DFT results

Crystal	Method	Remark	lg(k∞/s⁻¹) at T = 200 °C	lg(k∞/s⁻¹) at T = 300 °C	lg(k∞/s⁻¹) at T = 400 °C
the gas-phase reaction Si(NMe2)3(OiPr) → SiH(NMe2)3 + Me2CO	transition-state theory on ωB97M(2)//PBE0-D3(BJ)	not checked against measurements	-19.2	-13.6	-9.6
gas-phase reaction Sn(iPr)(NMe2)3 → SnH(NMe2)3 + propene	transition-state theory on r²SCAN-D4//PBE0-D3(BJ)	not checked against measurements	-17.5	-12.1	-8.2
gas-phase reaction La(NHMe)3 → LaH(NHMe)2 + HN=CH2	transition-state theory on PBE0-D3(BJ)	not checked against measurements; the saddle lies below the separated products	-5.1	-0.9	2.0
gas-phase reaction La(NEt2)3 → LaH(NEt2)2 + EtN=CHMe	transition-state theory on ωB97M(2)//PBE0-D3(BJ)	not checked against measurements; the saddle lies below the separated products	0.8	4.3	6.2
gas-phase reaction Hf(NMe2)3(O2CH) → HfH(NMe2)3 + CO2	transition-state theory on ωB97M(2)//PBE0-D3(BJ)	not checked against measurements	-7.0	-3.4	-0.9
gas-phase reaction AlCl2(NHEt) → AlHCl2 + HN=CHMe	transition-state theory on ωB97M-V//PBE0-D3(BJ)	not checked against measurements; the saddle lies below the separated products	-3.4	-0.6	1.5
gas-phase reaction SnH3I → SnH2 + HI	transition-state theory on r²SCAN-D4//PBE0-D3(BJ)	not checked against measurements; the saddle lies below the separated products	-4.0	-0.5	1.6
the gas-phase reaction AlMe2(iBu) → AlHMe2 + Me2C=CH2	transition-state theory on PBE0-D3(BJ)	not checked against measurements; the saddle lies below the separated products	0.9	3.0	4.5